* NbP2 (Immm): MS0 electronic DOS in a window of about ±0.2 eV centered on the Fermi energy 0.117 states/eV per atom
* K (potassium) (Im-3m, no. 229), -1% biaxial strain in the (001) plane: HSE06 electronic DOS in a window of about ±0.2 eV centered on the Fermi energy 0.652 states/eV per atom, average electron speed at the Fermi level 9.647 10⁵ m/s